{"compound": "bare W(110) slab", "system": "reaction [C3H5O]* + Hf(NMe2)4 → NMe2* + [C3H5O]Hf(NMe2)3* (Hf(NMe2)4 = tetrakis(dimethylamido)hafnium) at a full inhibitor layer of acetone (bound by acetone → C3H5O* + ½ H2; 4.7 per nm²), less one molecule per cell,, 1.48 nm² cell", "method": "rev-vdW-DF2//r2SCAN+rVV10", "remark": "not checked against measurements", "reaction energy (from the separated reactants to the adsorbed products) [eV]": 0.04}
{"compound": "aminated (001) facet of monoclinic HfO₂ with bridge sites occupied by NH₂ at 3.8 groups/nm² and OH at 3.8 groups/nm²", "system": "reaction MoOCl4 → MoOCl3* + Cl*, 1.06 nm² cell", "method": "r2SCAN+rVV10", "remark": "this method missed its lab check on barriers; the saddle may be that of another motion; the slab has a lower form", "activation barrier (from the adsorbed state) [eV]": 0.04, "transition-state energy (relative to the separated reactants) [eV]": -1.29}
{"compound": "clean TiN(100) surface", "system": "reaction [C3H4F3S]* + MoCl5 → Cl* + [C3H4F3S]MoCl4 at a full inhibitor layer of CF3C2H4SH (bound by CF3C2H4SH → C3H4SF3* + ½ H2; 5.6 per nm²), 1.78 nm² cell, gas at 10 Pa", "method": "transition-state theory on optB88-vdW//r2SCAN+rVV10", "remark": "not checked against measurements; from a constrained structure, not a true saddle; the final products' energy is unknown; the top may be a constrained point on the way into the layer; with estimated vibrations", "log10 of the net rate per site in s⁻¹, ignoring competing reactions (250 °C)": -37.2, "log10 of the net rate per site in s⁻¹, ignoring competing reactions (400 °C)": -29.4, "log10 of the net rate per site in s⁻¹, ignoring competing reactions (550 °C)": -24.5}
{"compound": "bare Co(0001) slab", "system": "reaction MoO2Cl2 → MoO2Cl* + Cl* at a full inhibitor layer of butylphosphonic acid (bound by BuPO3H2 → PC4H10O3* + ½ H2; 5.4 per nm²), 1.47 nm² cell, gas at 10 Pa", "method": "transition-state theory on rev-vdW-DF2//r2SCAN+rVV10", "remark": "not checked against measurements; from a constrained structure, not a true saddle; the inhibitors move aside, over an unknown barrier; the product can fall back, so it assumes a further step that takes 1 s; the top may be a constrained point on the way into the layer; with estimated vibrations", "log10 of the net rate per site in s⁻¹, ignoring competing reactions (250 °C)": -33.8, "log10 of the net rate per site in s⁻¹, ignoring competing reactions (400 °C)": -27.6, "log10 of the net rate per site in s⁻¹, ignoring competing reactions (550 °C)": -25.0}